Computed values

Calculations on CsSb<sub>2</sub> (C2/m, #12) with r2SCAN+rVV10 yield an effective mass of electrons along the crystallographic a axis of 0.12 m_0, a m<sub>e</sub>*[010] of 0.18 m_0 and an electron effective mass perpendicular to the ab plane of 7.7 m_0. With r2SCAN+U, we obtain for TlNpTaO<sub>6</sub> (Imma, #74) an average atomic basin volume of thallium from Bader analysis of 35.3 Å^3, an average atomic basin volume of neptunium from Bader analysis of 14.0 Å^3, an average atomic basin volume of tantalum from Bader analysis of 9.0 Å^3 and an average atomic basin volume of oxygen from Bader analysis of 15.6 Å^3.